DFT results

## amorphous InGaZnO4 of low density (4.75 g/cm³), Ga atom (neighbours O at 1.85, 1.86, 2.02 and 2.09 Å; H at 1.72 Å; nearest metal Zn at 2.91 Å; 1.72 Å from the defect) at interstitial H (charge -1; as H on metal; nearest metals Ga at 1.7 Å, Zn at 1.7 Å, Zn at 3.4 Å, In at 3.6 Å and Zn at 3.6 Å)
r2SCAN meta-GGA results
remark: not checked against measurements; a learned potential made the glass; usually not the lowest form at this charge; without the cell's charged background, about 0.2 eV higher per unit of positive charge; with the core hole its sign may differ
Ga 1s XPS binding energy shift (initial-state approximation) referenced to the mean of all Ga sites in the defect-free film: -0.30 eV
ΔEB(Ga 1s, initial state) with respect to the same site in the defect-free cell: -0.66 eV

## amorphous indium gallium zinc oxide with an atomic ratio of In:Ga:Zn = 1:4:1, Ga atom (bonded to 3 O and 1 H; to 4 O without the defect; 1.66 Å from the defect) at an O vacancy holding one H (charge +1; as H on metal; the missing O was bonded to 1 In and 2 Ga; nearest metals Ga at 1.7 Å, Ga at 1.9 Å, In at 2.2 Å, Ga at 3.4 Å and In at 3.4 Å)
r2SCAN meta-GGA results
remark: not checked against measurements; a learned potential made the glass; without the cell's charged background, about 0.2 eV higher per unit of positive charge; with the core hole its sign may differ
Ga 1s XPS binding energy shift (initial-state approximation) referenced to the mean of all Ga sites in the defect-free film: 0.64 eV
ΔEB(Ga 1s, initial state) with respect to the same site in the defect-free cell: 0.94 eV

## amorphous In-Ga-Zn oxide (In:Ga:Zn = 1:3:2), Ga atom (neighbours O at 1.80, 1.83 and 1.88 Å; H at 1.63 Å; nearest metal Ga at 3.05 Å; 1.63 Å from the defect) at an O vacancy holding two H (charge 0; as two H on metals; the missing O was bonded to 2 Ga and 1 Zn; nearest metals Ga at 1.9 Å, Ga at 2.0 Å, Zn at 2.2 Å, Ga at 3.1 Å and Ga at 3.2 Å)
r2SCAN meta-GGA results
remark: not checked against measurements; a learned potential made the glass; with the core hole its sign may differ
Ga 1s XPS binding energy shift (initial-state approximation) referenced to the mean of all Ga sites in the defect-free film: 0.17 eV
ΔEB(Ga 1s, initial state) with respect to the same site in the defect-free cell: 0.36 eV

## amorphous form of Ga2O3, Ga atom (with a share of the trapped electrons; neighbours O at 1.87, 1.90 and 1.94 Å; nearest metal Ga at 2.39 Å; 4.55 Å from the defect) at interstitial H (charge -1; as a hydroxyl; nearest metals Ga at 2.5 Å, Ga at 2.5 Å, Ga at 2.8 Å, Ga at 3.0 Å and Ga at 3.0 Å)
r2SCAN meta-GGA results
remark: not checked against measurements; a learned potential made the glass; metals trap two of the electrons, and in HSE06 such forms are almost never as stable as charge +1; includes a lasting rearrangement of the glass; without the cell's charged background, about 0.2 eV higher per unit of positive charge; with the core hole its sign may differ
Ga 1s XPS binding energy shift (initial-state approximation) referenced to the mean of all Ga sites in the defect-free film: 0.07 eV
ΔEB(Ga 1s, initial state) with respect to the same site in the defect-free cell: -0.43 eV